Simulation summary

| formula | space group | case | method | remark | result |
|---|---|---|---|---|---|
| gas-phase reaction SnMe3(NHMe) → SnMe3 + NHMe | - | - | r²SCAN-D4//PBE0-D3(BJ) | not checked against measurements | bond dissociation enthalpy (BDE) at 298 K 262.6 kJ mol⁻¹ |
| O3≡Si• dangling bond near the SiO2/Si0.75Ge0.25(001) interface, with the Si0.75Ge0.25 pseudomorphically strained to Si | - | 3.6 Å into the amorphous SiO2 from interface 2, total charge 0, reaction: Si-H + H2O → Si-OH + H2 | HSE06 + transition-state theory with a kT/h prefactor | one path at one site in one model; an end point may not be fully relaxed; the products have a lower arrangement; not checked against measurements | log10 of the backward rate constant in s⁻¹, including ZPE correction, at 125 °C -11.7; log10 of the backward rate constant in s⁻¹, including ZPE correction, at 400 °C -1.4 |
| reaction RuO4* → RuO3* + O* on Al-terminated RuAl(100) precovered with 6.5 CH3 per nm² | - | 1.07 nm² cell | rev-vdW-DF2 | this method missed its lab check on clean surfaces' barriers; the barrier may be too high, as the path starts above the reactants' lowest state; the saddle has no imaginary mode on a rigid slab; the layer rearranges into a higher form than its reference, and a lower one may exist | energy of the activated complex relative to the reactant in the gas phase -5.11 eV; transition-state energy relative to that on the clean surface, both referenced to the gas phase 2.03 eV |
| In-doped wurtzite Al0.67Sc0.33N with In on 8.33% of cation sites | - | stress-free, one quasi-random Al28Sc16In4N48 cell | DFT (r2SCAN) | the same calculation in HSE06 missed its lab check | calculated VBM–CBM gap (counting any defect levels) 3.57 eV |
| gas-phase ion-pair formation e⁻ + SnHMe2 → SnMe2⁺ + H⁻ + e⁻ | - | - | r²SCAN-D4//ωB97X-D3(BJ) | not checked against measurements | thermodynamic energy threshold E_thr at 0 K 8.92 eV |
| amorphous In2O3 | - | O atom (bonded to 4 In; 3.02 Å from the defect) at an O vacancy holding one H (charge +1; as H on metal; the missing O was bonded to 3 In; nearest metals In at 1.9 Å, In at 2.0 Å, In at 2.9 Å, In at 3.6 Å and In at 3.7 Å) | LAK on r²SCAN geometries | such values missed their lab check; a learned potential made the glass | C_Q(¹⁷O) 2.71 MHz |
| IGZO (InGaZnO4) | P2/m, #10 | nitrogen–aluminum defect pair (NO–AlGa), Ga and Zn ordered in rows, charge +2, C1 but nearly Cs symmetry, local vibrational mode: the 3rd highest of 4 found about its light atoms, shared by the defect's Al and N | DFT (r2SCAN) | its lab check passed, but had no case like this; the defect has a further local mode, which wasn't calculated | Δω_harm (¹⁴N → ¹⁵N at the defect N) -9.9 1/cm |
| Ni(CH2CHCH2) on Al/Ni-terminated NiAl(110) at an initial Al adatom coverage of 12.8 × 10¹⁴ cm⁻² | - | 0.94 nm² cell | rev-vdW-DF2 | this method missed its lab check on clean surfaces | formation energy (reference species: Ni(s), CH4(g), H2(g)) 1.60 eV |
| rock salt hafnium carbide | Fm-3m, #225 | r2SCAN structure | PBEsol + Boltzmann transport with a constant mean free path | not checked against measurements | orbital contribution to the transverse MR ratio (3-axis avg., B·λ = 100 T·nm) 1.7 %; orbital contribution to the transverse MR ratio (3-axis avg., B·λ = 1000 T·nm) 59 %; longitudinal orbital MR (three-axis average, field × mean free path = 100 T nm) 0.14 %; longitudinal orbital MR (three-axis average, field × mean free path = 1000 T nm) 2.9 % |
| the gas-phase dissociative electron attachment e⁻ + Ga(O)Me → GaO + CH3⁻ | - | - | CCSD(T)//ωB97X-D3(BJ) | not checked against measurements | thermodynamic energy threshold E_thr at 0 K 2.92 eV |
| gas-phase reaction SiI2(CH3)2 → C2H6 + SiI2 | - | - | optB88-vdW//PBE0-D3(BJ) | not checked against measurements | reaction enthalpy at 298 K 170.6 kJ mol⁻¹ |
| bare Co(0001) | - | acetylacetone (enol) adsorbed, 0.84 nm² cell, gas at 10 Pa | transition-state theory on r²SCAN+rVV10 | - | base-10 logarithm of the equilibrium fractional coverage of the intact adsorbate at 250 °C, without reactions -2.0 |